First-principles data

Within HSE, a bismuth substitutional on zirconium (BiZr) (site 1 of 2) in rhombohedral S₈SnZr₄ (space group R3̄m) (1 out of 8) is found to have an average DOS within approximately ±0.4 eV of the Fermi level of 0.300 states/eV per atom.

D03 Mn₃Si was studied in LDA (VWN), where its average DOS within approximately ±0.4 eV of the Fermi level equals 1.073 states/eV per atom, its spin polarization near the Fermi level equals 51.44 % and its largest on-site spin moment equals 1.908 μ_B. When Mn3Si (Fm-3m) is measured, the ordered moment is 0.2 μB (Heusler type, for Mn, Mn II site, approximate).

Within rev-vdW-DF2, an indium substitutional on aluminum (InAl) (next to 3 Ga, 2 Ge and 5 W) in monoclinic Al₃GaGe₂W₃ (space group C2) (1 out of 9) is found to have an average DOS within approximately ±0.4 eV of the Fermi level of 0.345 states/eV per atom.

Within r2SCAN+SOC, P substituting for B in Ti2TaB6 (space group P6/mmm) (1 in 18) is found to have an average DOS within approximately ±0.4 eV of the Fermi level of 0.268 states/eV per atom.

A vanadium substitutional (14-fold site) in A15 Cr (1 out of 32) was studied in rev-vdW-DF2, where its average DOS within approximately ±0.4 eV of the Fermi level equals 0.837 states/eV per atom.

Within BEEF-vdW, L12 Rh₃Ta (space group Pm3̄m) is found to have an average DOS within approximately ±0.4 eV of the Fermi level of 0.642 states/eV per atom.

An indium substitutional on silicon (InSi) (site 5 of 5) in trigonal Ni₃PtSi₅ (space group P3m1) (1 out of 20) was studied in DFT-LDA, where its average DOS within approximately ±0.4 eV of the Fermi level equals 0.308 states/eV per atom.

Within r²SCAN, a neutral vacant titanium site (VTi) in tetragonal Si₂Ti₂W (space group P4/mbm) (30-atom simulation cell) is found to have an average DOS within approximately ±0.4 eV of the Fermi level of 0.444 states/eV per atom.

A neutral Pd-on-Te antisite (next to 3 Pd) in ZrPdTe4 (space group P-3m1) (24-atom cell) was studied in rev-vdW-DF2, where its average DOS within approximately ±0.4 eV of the Fermi level equals 0.411 states/eV per atom.

A phosphorus substitutional on tin (PSn) (site 1 of 2) in rhombohedral ordered Sn₀.₂Ge₀.₆Si₀.₂ (space group R3m) (1 out of 6) was studied in HSEsol, where its average DOS within approximately ±0.4 eV of the Fermi level equals 0.147 states/eV per atom.

Within DFT-LDA, CaAu2In (space group P63/mmc) is found to have an average DOS within approximately ±0.4 eV of the Fermi level of 0.389 states/eV per atom.

Within r²SCAN, a neutral C interstitial in ZrCr6Ge6 (space group P6/mmm) (39-atom cell) is found to have an average DOS within approximately ±0.4 eV of the Fermi level of 0.723 states/eV per atom.

Within r2SCAN+D3(BJ)-ATM+SOC, a tin substitutional on silicon (SnSi) (9-fold site) in hexagonal BaRh₆Si₄ (space group P6̄m2) (8.33% Sn substitution) is found to have an average DOS within approximately ±0.4 eV of the Fermi level of 0.357 states/eV per atom.

Within HSE, a silver substitutional on iridium (AgIr) in tetragonal CuIr₄ (space group I4/m) (6.25% Ag substitution) (remark: doubtful: the k-mesh, or the interpolation on it, may be too coarse) is found to have an average DOS within approximately ±0.4 eV of the Fermi level of 0.584 states/eV per atom.

A cadmium substitutional on copper (CdCu) (next to 4 Au, 4 Cu and 4 Zn) in orthorhombic Au₂Cu₃Zn₃ (space group Pmmm) (1 out of 12) was studied in GGA-PBEsol (remark: doubtful), where its average DOS within approximately ±0.4 eV of the Fermi level equals 0.267 states/eV per atom.

A neutral gallium-on-magnesium antisite (GaMg) (next to 1 Ga, 10 Mg and 1 Mn) in hexagonal GaMg₁₄Mn (space group P6̄m2) (48-atom simulation cell) was studied in DFT-LDA, where its average DOS within approximately ±0.4 eV of the Fermi level equals 0.480 states/eV per atom, its spin polarization near the Fermi level equals -24.34 % and its largest on-site spin moment equals 3.499 μ_B.

Within SG4, Ge substituting for Ga in YCu3Ga2 (space group P63/mmc) (1 in 12) is found to have an average DOS within approximately ±0.4 eV of the Fermi level of 0.428 states/eV per atom.

Within HSE, Pt6PdSn (space group P4/mmm) is found to have an average DOS within approximately ±0.4 eV of the Fermi level of 0.712 states/eV per atom.

Within GGA-PBEsol, a neutral Pt vacancy (4-fold site) in La2Pt3AgGe4 (space group P-4m2) (30-atom cell) is found to have an average DOS within approximately ±0.4 eV of the Fermi level of 0.443 states/eV per atom.

tetragonal AlSiTa₄ (space group P4/mcc) was studied in HSE, where its average DOS within approximately ±0.4 eV of the Fermi level equals 0.441 states/eV per atom.

tetragonal BaCaSr₃Zn (space group I4/mmm) was studied in MS-B86bl, where its average DOS within approximately ±0.4 eV of the Fermi level equals 1.069 states/eV per atom.

monoclinic Al₃C₃Hf₄Ta₂ (space group C2/c) was studied in HSE, where its average DOS within approximately ±0.4 eV of the Fermi level equals 0.261 states/eV per atom.

Within HSE, Nb substituting for Au in Au (space group Im-3m) (1 in 32) (remark: doubtful: a missing or small moment may come from starting with too little spin, or none) is found to have an average DOS within approximately ±0.4 eV of the Fermi level of 0.283 states/eV per atom.

Within rMS-RPBEl, an antimony substitutional on silicon (SbSi) in tetragonal CCr₂La₂Si₂ (space group I4/mmm) (10% Sb substitution) is found to have an average DOS within approximately ±0.4 eV of the Fermi level of 0.740 states/eV per atom.